{"compound": "4H-silicon carbide", "system": "defect pair of Si-site Mg and C-site Cl, 4H polytype, charge 0, spin 1/2, on the hexagonal site of C and the quasi-cubic site of Si, about C1 symmetry, nucleus: C with 4 Si at 1.83 to 1.90 Å, 1.83 Å from the atom with the most spin, the higher in isotropic coupling's size of 2 such", "method": "HSE06 hybrid DFT", "isotropic ¹³C hyperfine coupling constant [MHz]": 28.0, "dipolar part of the ¹³C hyperfine interaction, (A∥ − A_iso)/2 [MHz]": 2.21, "N↑ − N↓ in the atom's Voronoi cell [electrons]": 0.032, "s-projected spin magnetization within the atom's PAW sphere [electrons]": 0.004, "atomic p spin population ρp (PAW sphere) [electrons]": 0.005}